Calculated properties

r2SCAN ΔSCF predicts that the nearest metal to an H on metal at an O vacancy holding two H (charge 0) in low-density a-InGaZnO₄ model with ρ = 5.24 g·cm⁻³ (remark: not checked against measurements; a learned potential made the glass; most sites include a lasting rearrangement of the glass) has an avg. ΔBE(Zn 2p) (5 Zn sites, vs. mean Zn BE of the defect-free film) of 0.07 eV, a Zn 2p CLS (min. of 5 Zn sites, site BE minus average Zn BE in the defect-free film) of -0.29 eV, a shift in Zn 2p core-electron binding energy (ΔCEBE) from the Zn average of the film without defects, maximum of 5 zinc sites of 0.67 eV and a 1-sigma scatter of the Zn 2p core-electron binding energy shift (ΔCEBE) across 5 sites where the atom concerned is zinc of 0.37 eV.